DFT results

compound & theory & remark & result \\
\hline
orthorhombic YScO$_{3}$(100)/cubic AlP(110) stack & r²SCAN+rVV10 with HSE06 band edges & - & valence band step from AlP to YScO$_{3}$ -2.14 eV; conduction band step from AlP to YScO$_{3}$ 1.90 eV \\
Ta(110) on GaN(10−10) (wurtzite structure) & r²SCAN+rVV10 & this method failed its lab check & ideal work of separation (W$_{sep}$) 3.40 J/m^2; work of adhesion (lesser of the work of separation and twice the metal surface energy) 3.40 J/m^2; contact angle θ 79 deg \\